Calculated properties

With DFT-HSE06, we obtain for a niobium substitutional on zirconium in monoclinic ZrO₂ (charge 0, spin 1/2, about C1 symmetry, nucleus: Zr with 7 O at 2.04 to 2.28 Å, 3.32 Å from the atom with the most spin) (remark: not checked against measurements) a quadrupolar coupling constant of ⁹¹Zr of -23.0 MHz and a quadrupole asymmetry parameter of 0.11.

Calculations on the reaction SiH4(g) → SiH3* + H* (dissociative adsorption; SiH3 goes to the Sb atom and H to the In atom) at two bonded surface atoms (bare In and bare Sb) on clean InSb(110) (1.80 nm² cell) with ωB97M-V//r²SCAN+rVV10 (remark: not checked against measurements) yield a pre-reaction adsorption energy, negative when bound of -0.35 eV, a product energy referenced to the separated reactants of 0.73 eV and a reaction energy at the most stable site found, from separated reactants to product of -0.28 eV.

Calculations on the ligand transfer F* + TaCl5 → Cl* + TaFCl4, which hands Cl to a top Al atom (originally bonded to 3 O and 3 F) on fluorinated α-Al2O3(0001), with 15.3 F per nm² (1.37 nm² cell) with r²SCAN+rVV10 (remark: a surface atom is also pulled from its site; the product has a lower form) yield a zero-point energy correction to the reaction energy, from separated reactants to separated products of -0.03 eV.

With r²SCAN+rVV10, we obtain for the etch step *ZnBr + *O + HBr(g) → *ZnBr-Br + *O-H, where Br is shared with Zn (HBr splitting its H-Br bond; once the site has reacted with 1 HBr) on clean wurtzite ZnO(101̄0) surface (1.34 nm² supercell) a highest occupied level of the slab relative to the vacuum level before reaction of -6.03 eV, a slab LUMO energy vs. vacuum before the reaction step of -4.77 eV and a Δμz per cell (surface with adsorbed products − initial surface, z pointing out of the surface) of -0.22 e Å.

With r²SCAN on HSE06 geometries, we obtain for Sn on Hf's site next to interstitial N in monoclinic HfO2 (space group P21/c) (charge 0, spin 1/2, about C1 symmetry, nucleus: O with 1 N at 1.32 Å and 2 Hf at 2.15 to 2.48 Å, part of the defect, 1.32 Å from the atom with the most spin) an oxygen-17 quadrupole coupling constant (QCC) of -9.96 MHz and a spin-up minus spin-down electron count in the atom's Voronoi cell of 0.353 electrons.

With RPBE on r²SCAN geometries, we obtain for an extra Ga atom in amorphous TiB2 (relaxed from the largest voids, mean over sites) (remark: not checked against measurements; a learned potential made the glass; the glass settled further at some sites; an estimate, as the glass settled further at some sites) an incorporation energy with respect to bulk Ga of 0.72 eV.

Calculations on the reaction O-GaEt2* + H2O2 → O-GaEt(OEt)* + H2O (oxidant's insertion; following O-H* + GaEt3 → O-GaEt2* + C2H6; the grafted Ga is bonded to one O and one OH of the surface) on hydroxylated α-cristobalite SiO₂(101) (single silanols, 4.9 OH/nm²) (1.63 nm² surface cell) with HSE06-D3(BJ)//r²SCAN+rVV10 (remark: the saddle covers only a later part of the step) yield a calculated band gap of the thin slab at the transition state (surface states included) of 6.43 eV.

With RPBE//rev-vdW-DF2, we obtain for the reaction SiH4* → SiH3* + H* on Ni/Si-terminated NiSi(111) precovered with 1.9 Me-amd per nm² (1.54 nm² cell, Me-amd: N,N'-dimethylacetamidinate) (remark: not checked against measurements; an adsorbed state may be short-lived; the layer rearranges into a higher form than its reference, and a lower one may exist; the search may have missed a lower arrangement of the layer) a ΔrE for separately adsorbed species of -1.31 eV.

Calculations on the hafnium–yttrium complex (Hf_Al–Y_Al) in AlN (charge 0, spin 1/2, about C1 symmetry, nucleus: N with 2 Al at 1.82 to 1.84 Å, 1 Hf at 2.02 Å and 1 Y at 2.19 Å, 2.02 Å from the atom with the most spin) with PBEsol on HSE06 geometries yield a ¹⁴N Fermi contact hyperfine constant of 1.76 MHz, a nitrogen-14 anisotropic hyperfine parameter (A∥ − a)/2 of 1.71 MHz, a ¹⁴N nuclear quadrupole coupling constant of 0.90 MHz and a spin-up minus spin-down electron count in the atom's Voronoi cell of 0.056 electrons.

With DFT-r2SCAN, we obtain for a tin substitutional on titanium in TiSi (space group No. 62) (rich limits from the elemental reference phases or the onset of spontaneous vacancy formation, neglecting secondary compound phases) (remark: not checked against measurements) a solution energy of Sn under Ti-rich conditions, relative to bulk Sn of 4.91 eV and a solution energy of Sn under Si-rich conditions, relative to bulk Sn of 3.30 eV.

Calculations on a free-standing (001) nanofilm (thickness 0.55 nm) of HfSi₂ (space group No. 63) (3-atomic-layer-thick film) with RPBE on rescaled r²SCAN geometries (remark: not checked against measurements) yield an energy per atom relative to the bulk crystal at 0 K of 0.560 eV atom⁻¹ and an effective surface energy γ_eff at 0 K (excess energy per nominal area) of 1.48 J m⁻².

With r²SCAN with semicore states, we obtain for an O atom (bonded to 2 Ga and 1 Zn at 1.83 to 1.88 Å) in non-crystalline Ga-Zn oxide of metal composition Ga:Zn = 5:1 (quenched sample no. 8, free of defects) (remark: such values missed their lab check; a learned potential made the glass) a C_Q(¹⁷O) of 4.77 MHz.

With r²SCAN+rVV10 on rev-vdW-DF2 geometries, we obtain for an ordered monolayer of the aminosilane C12H29NSi (O-H* + R-SiMe2(NMe2) → O-SiMe2R* + HNMe2, R = octyl) on Si(111), with one OH on each top Si atom (2.23 molecules per nm², 2 per cell) (remark: not checked against measurements) a reaction energy per molecule relative to the uncoated surface and gas-phase molecules (negative = favorable) of -1.27 eV.

With rev-vdW-DF2, we obtain for the elementary step RuH₂(PF₃)₂* → RuH₂(PF₃)* + PF₃* on RuAl(110) with mixed Al/Ru termination a length of the breaking Ru-F bond in the transition state of 2.99 Å, a magnitude of the TS imaginary frequency with the slab atoms held fixed of 13 1/cm, a Q_ads^TS (Bader, net) of -0.82 e and a ZPVE correction to the forward barrier height of -0.02 eV.

With harmonic transition-state theory on optB88-vdW//rev-vdW-DF2, we obtain for the reaction Rh(C2H4)2(Cp)* → Rh(cyclo[CCHCHCHCH])(C2H4)2* + H* on Rh(100) (remark: the same calculation in rev-vdW-DF2 missed its lab check on barriers; an adsorbate's ring lies on the surface, and has nearly left its metal; the barrier may be far too high, as the path may not begin at the reactant's lowest pose) a base-10 logarithm of the forward reaction rate constant in s⁻¹ at 200 °C of 8.4, a base-10 logarithm of the forward reaction rate constant in s⁻¹ at 300 °C of 9.1, a base-10 logarithm of the forward reaction rate constant in s⁻¹ at 400 °C of 9.6 and a log10 of the reverse rate constant in s⁻¹ at 300 °C, per site at unit coverages of 2.3.

Calculations on the reaction Li(acnac)* → Li vacancy + Li(acnac)(g) (acnac = 4-iminopent-2-en-2-olate) at a top Li atom (originally bonded to 5 F) on (100)-oriented LiF surface (surface unit cell of 1.18 nm²) with rev-vdW-DF2//r²SCAN+rVV10 (remark: not checked against measurements) yield an energy change on desorption of the etch product of 2.11 eV.

Calculations on gaseous NiCpH (name: (cyclopentadienyl)hydridonickel) with binary-encounter-Bethe (BEB) theory on G0W0 levels//ωB97X-D3(BJ) (remark: not checked against measurements) yield a total electron-impact ionization cross section at the peak of 15.2 Å² and an electron impact energy at maximum σ_ion of 83 eV.

With HSE06 on r²SCAN geometries, we obtain for an O atom (bonded to 2 In and 2 Ga; to 1 In and 2 Ga without the defect; 3.45 Å from the defect) at an O vacancy (charge +2; the missing O was bonded to 1 In and 2 Ga; nearest metals Ga at 2.6 Å, In at 2.6 Å, Ga at 2.8 Å, Ga at 3.0 Å and Ga at 3.2 Å) in In-Ga-Zn oxide (amorphous, 1:4:1 metal atomic ratio) (remark: such values missed their lab check; a learned potential made the glass) a C_Q(¹⁷O) of -2.54 MHz.

With optB88-vdW//rev-vdW-DF2, we obtain for the reaction CHOH* → CH* + OH* on Hf/N-terminated HfN(100) (remark: the same calculation in rev-vdW-DF2 missed its lab check) an activation energy from the adsorbed reactant of 0.43 eV.

With RPBE on rescaled r²SCAN geometries, we obtain for the B_i-H_i defect pair in Ru (space group No. 194) (supercell, N_sites = 96) (remark: not checked against measurements) an Eb of the most stable configuration found (Eb > 0 for attraction) of 0.021 eV.

With HSE06 on r²SCAN geometries, we obtain for interstitial Ag at the 90° Shockley partial in Ge (space group Fd-3m) (Burgers vector 1/6⟨112⟩, line along ⟨110⟩, glide plane (111), core structure: glide set, with the double-period reconstruction, one defect per 16.1 Å of line) (remark: the same calculation in r2SCAN missed its lab check in Si; an electronic state is unsure) a defect–dislocation interaction energy at defect charge q = +1, with attraction counted as positive of 0.91 eV.

Calculations on an interstitial helium atom in CoSi (space group No. 198) (at 1 bar He, assuming no compound formation) with DFT-r2SCAN (remark: not checked against measurements) yield a log₁₀ solubility of He (He/host atomic ratio) at 100 °C of -88.6, a log₁₀ solubility of He (He/host atomic ratio) at 400 °C of -51.8 and a log₁₀ solubility of He (He/host atomic ratio) at 800 °C of -34.8.

Calculations on the gas-phase reaction MoCp2 + B(OH)(OSiH3)2 → MoH(OB(OSiH3)2)Cp2 (second reactant: a molecular model of boron's hydroxyl; surface modeled: silica) with ωB97M-V//ωB97X-D3(BJ) (remark: not checked against measurements) yield a 298 K activation enthalpy for the singlet channel measured from the separated-reactant asymptote of 43.2 kJ/mol.

Calculations on initially bare 4H-SiC(11-20), after adsorbing 22.4 H per nm² (1.07 nm² cell) with r²SCAN+rVV10 (remark: a rebuilt layer, which a real surface needn't reach; from a provisional projection) yield a baseline mean ICOHP per surviving Si–C back bond, prior to modification, surface Si that goes on to bond 1 added H of -8.52 eV and a post-modification mean ICOHP of surviving back bonds to C at surface Si bonded to 1 added H of -7.15 eV.